bare AlN(10-10), surface Al atom (bonded to 3 N, and to I of the adsorbate; level with the adsorbate-free surface's top heavy atom) beside reacted SiH2I2 (split into H2ISi (on Al and N) and I (on Al)), coverage 1.08 per nm²
functional: r²SCAN ΔSCF on r²SCAN+rVV10 geometries
remark: its lab check passed, but had no case like this; its calibration, in a metal, may not carry over; other products may be lower
BE(Al 2p3/2) relative to E<sub>vac</sub> of the surface prior to adsorption (single-line experimental calibration): 78.72 eV

Mn_2 on hydroxylated m-HfO<sub>2</sub>(-111) (2.3 terminal and 2.3 bridging OH groups per nm²), lowest-energy isomer identified, without surface reaction
functional: r²SCAN+rVV10
remark: this method missed its lab check; may include a change of the surface itself
binding energy per atom relative to isolated adatoms (positive = bound): 0.51 eV
energy to remove one atom from the cluster as an isolated adatom: 1.01 eV
average binding energy per atom of the supported cluster, free-atom reference (positive = bound): 1.87 eV

Cl-precovered Ir(111) (7.8 Cl per nm²) with adsorbed H<sub>2</sub>O, supercell area of 1.03 nm²
functional: rev-vdW-DF2
remark: this method missed its lab check on clean surfaces; the layer rearranges into a higher form than its reference, and a lower one may exist; the search may have missed a lower arrangement of the layer
adsorption energy ΔE<sub>ads</sub> (exothermic negative): -0.83 eV
adsorption energy penalty vs. the clean surface (positive = weaker binding): -0.30 eV

beta-Si3N4 [P63/m], B on Si's site next to a vacancy of N, on the N site with 3 Si neighbours at a mean 1.73 Å, net spin 1 μB at charge -1 and 0 μB at charge -2
functional: HISS
remark: one charge is never the lowest (negative U); the pair isn't bound at some charges; this method missed its lab check
ε(2-/-) − E<sub>v</sub>: 5.18 eV
E<sub>c</sub> − ε(2-/-): 1.45 eV

Ar segregant at the Σ3 (111)[1-10] STGB in bcc Mo, solute at the most compressed Mo site of the GB, 1 atom per 0.69 nm²
functional: DFT (r2SCAN)
remark: this method missed its lab check
segregation energy relative to a substitutional site in bulk Mo (negative = favorable segregation): -1.21 eV

trivalent Ge center back-bonded to two Ge atoms and one O atom near the Ge(001)/SiO<sub>2</sub> interface, 0.6 Å into the Ge from interface 1, total charge 0, reaction: Ge• + HCl → Ge-Cl + H
functional: DFT (r2SCAN)
remark: one path at one site in one model; the released atom ends up bonded, not free; an end point may not be fully relaxed; may include a change elsewhere in the stack; the path dips below its start; not checked against measurements
initial-state energy relative to the isolated neutral dangling bond and gas-phase HCl: 0.45 eV

bare zinc-blende ZnS(110), surface Zn atom (bonded to 3 S, and to Cl of the adsorbate; 2.2 Å below the adsorbate-free surface's top heavy atom) beside reacted SiCl4 (split into Cl3Si (on S and Zn) and Cl (on Zn)), 0.82 nm⁻² coverage
functional: r²SCAN on r²SCAN+rVV10 geometries
remark: other products may be lower
Bader charge on Zn in the ground state: 0.98 e
q<sub>Bader</sub>(Zn) with the core hole (hole charge included): 1.48 e

vanadium aluminum carbide [P6<sub>3</sub>/mmc, No. 194], point defect Ni<sub>C</sub>
functional: DFT (r2SCAN)
Ni site moment, m(Ni): 0 Bohr magnetons
V<sub>rel</sub>: 12.6 Å^3
shortest nickel-vanadium distance: 2.09 angstrom